## decomposition of SiH3N(CH3)2* to N(CH3)2* + SiH3* on acac-covered Ni/Si-terminated NiSi(111) at 1.9 acac/nm², 1.54 nm² cell, acac: acetylacetonate
RPBE//rev-vdW-DF2 results
remark: no saddle, and the path may rise further
maximum energy along the proposed reaction path, relative to the gas-phase reactant: 1.14 eV

## reaction Cu(hfac)(vtms)* → Cu(vtms)* + hfac* on Al-terminated θ-CuAl2(001) precovered with 5.5 C2H5 per nm², 1.83 nm² cell, hfac: hexafluoroacetylacetonate, vtms: vinyltrimethylsilane, SiC5H12
r2SCAN+rVV10//rev-vdW-DF2 results
remark: the same calculation in rev-vdW-DF2 missed its lab check on clean surfaces' barriers; the surface itself rearranges; the layer rearranges into a higher form than its reference, and a lower one may exist; any barrier to entering the layer is left out; no saddle was found on the path
maximum energy along the proposed reaction path, relative to the gas-phase reactant: -0.26 eV